compound; system; functional; remark; result
antipolar orthorhombic (Pbca) HfO2 with Zr on 75% of the cation sites, with the dopants filling adjacent cation planes in turn, normal to the polar phase's c axis; Zr24Hf8O64 periodic cell, no epitaxial constraint, relaxed lattice; HSE06 on r2SCAN+rVV10 geometries; -; calculated band gap (counting any defect levels) 5.53 eV
bare Ru(0001) against SiOCH (modelled by methylated amorphous SiO2 with 2.8 Si-CH3 and 1.4 OH per nm²); "initial uptake of tricarbonyl(trimethylenemethane)ruthenium after the inhibitor butanal (100 Pa; a layer with a one-molecule gap in each cell wherever it stays), gas-phase precursor at a pressure of 10 Pa"; transition-state theory on optB88-vdW//r2SCAN+rVV10 (no better than guessing on published processes); "r2SCAN+rVV10 missed its lab check on sticking probabilities; first steps on ideal surfaces, not a film's selectivity; one patch of a glass that a learned potential made; the slab may have a lower form; this approach missed its lab check on selectivity; uptake on Ru(0001) is rough; uptake on SiOCH may be too low"; orders of magnitude by which uptake on Ru(0001) is faster than on SiOCH at 150 °C 4.2
[Ti(C3H6NO2)(OH)3(H2O)] in aqueous solution; "distorted octahedral, singlet, ligand bound by 1 amine N and 1 carboxyl O; ligand, in any protonation state: β-alaninate"; ωB97M-V/SMD//B3LYP-D4 with no outer waters; -; "WBI(Ti–O_carboxyl) 0.50; Ti–N(amine) Wiberg bond index 0.34; smallest Ti–O(hydroxide) Wiberg bond index (WBI) 0.92; largest Ti–hydroxide Wiberg bond order 0.97; Ti–OH₂ bond order (Wiberg) 0.22"
Pt in place of one Co atom 3.0 Å below the Co/Si-terminated CoSi(100) surface; -; rev-vdW-DF2; this method missed its lab check on pure metals; E_segr from a like site at 4.3 Å depth to this site (negative if exothermic) -0.15 eV